DFT results

| formula | system | theory | remark | optical charge-transition level from charge +1 to 0, relative to the 4H-SiC VBM [eV] | relaxation energy after the vertical transition from charge +1 to 0 [eV] | optical charge-transition level from charge 0 to +1, relative to the 4H-SiC VBM [eV] | relaxation energy after the vertical transition from charge 0 to +1 [eV] | offset ΔQ of the potential energy minima in the configuration coordinate diagram, +1/0 [amu^½ Å] |
|---|---|---|---|---|---|---|---|---|
| interstitial C near the interface of SiO2 on the polar faces of 4H-SiC (model 3) | 1.9 Å into the 4H-SiC from interface 1, the Si face, (0001), of 4H-SiC against SiO2, bonded to 1 C + 2 Si at charge +2, bonded to 4 Si at charge -2 | HSE06 | one site in one model; the defect moves or rebonds away from this site; its depth differs with its charge; this method missed its lab check; includes rebonding | 2.02 | 0.84 | 0.57 | 0.61 | 10.1 |